First-principles data

1. double perovskite Sr2AlTaO6 in Fm-3m: hybrid DFT (HSE06) theoretical band gap 5.21 eV
2. chromous oxide (CrO) in P42/mmc: DFT (PBEsol) average electron effective mass 0.60 m_e
3. CdI3 in C2: DFT (LDA) (remark: doubtful: it relaxed to a cell whose proportions differ from the given one's by over 8%) V/N 36.8 Å^3/atom
4. RbCdCl2Br in P4/mmm: hybrid DFT (HSE06) ΔHf -1.50 eV per atom